{"compound": "rhombohedral Mg4Pd3As", "space_group": "R-3m", "method": "r2SCAN", "avg. Bader vol. (Mg) [Å3]": 5.7, "avg. Bader vol. (Pd) [Å3]": 26.4, "avg. Bader vol. (As) [Å3]": 30.3}
{"compound": "orthorhombic Ca4Au3Al", "space_group": "Pmm2", "method": "r2SCAN", "electronic density of states N(EF) with SO coupling [per eV per atom]": 0.62}
{"compound": "rhombohedral Ra2TeS", "space_group": "R-3m", "method": "r²SCAN+rVV10", "avg. Bader vol. (Ra) [Å3]": 33.7, "avg. Bader vol. (Te) [Å3]": 55.4, "avg. Bader vol. (S) [Å3]": 40.9}
{"compound": "GeVMoO6", "space_group": "Pc", "method": "HSE06", "computed electronic band gap [eV]": 1.13}
{"compound": "rhombohedral Li4Y3PaTe8", "space_group": "R-3m", "method": "HSE06", "computed electronic band gap [eV]": 0.00}
{"compound": "rhombohedral MgZn2WO6", "space_group": "R3", "method": "r2SCAN", "volume [Å3/atom]": 10.6}
{"compound": "triclinic Rb2Pu3O8(TeO3)2", "space_group": "P-1", "method": "r²SCAN+U", "net magnetization [Bohr magnetons per atom]": 0.29}
{"compound": "orthorhombic RaCeS3", "space_group": "Pnma", "method": "r²SCAN+rVV10", "E_form [eV per atom]": -2.20}
{"compound": "La5ScZn6", "space_group": "Immm", "method": "r2SCAN", "bare intraband plasma frequency ħω_p [eV]": 3.02, "smallest eigenvalue of the unscreened plasma frequency tensor [eV]": 2.85, "lowest-energy plasmon [eV]": 11.94, "LSPR quality factor −ε′/ε″ (λ = 633 nm)": 0.16, "solar absorptivity of the opaque material [%]": 38, "visible transmittance T_vis at a film thickness of 10 nm [%]": 22}
{"compound": "Ga2SiF6", "space_group": "Pnnm", "method": "r2SCAN", "avg. Bader vol. (Ga) [Å3]": 25.4, "avg. Bader vol. (Si) [Å3]": 2.3, "avg. Bader vol. (F) [Å3]": 14.7}
{"compound": "hexagonal Zr3CoNiCuAl3", "space_group": "P-6", "method": "r2SCAN", "E_form [eV per atom]": -0.58}
{"compound": "orthorhombic Ca2AgNiN2", "space_group": "Pmmm", "method": "r2SCAN", "CIELAB lightness": 59, "CIE 1976 a* coordinate": 3, "CIE 1976 b* coordinate": -2, "C*ab": 4}